## In-Zn-O in the amorphous phase (In:Zn at. ratio 1:5), O atom (bonded to 4 Zn; 3.34 Å from the defect) at an O vacancy (charge 0; the missing O was bonded to 1 In and 3 Zn; nearest metals Zn at 1.7 Å, In at 1.8 Å, Zn at 2.1 Å, Zn at 2.2 Å and Zn at 3.2 Å)
r²SCAN results
remark: not checked against measurements; a learned potential made the glass; includes a lasting rearrangement of the glass; with the core hole its sign may differ
initial-state oxygen 1s core-electron binding energy minus its mean value in the film without defects: 0.25 eV
initial-state ΔBE(O 1s) vs. the same atom without the defect: 0.32 eV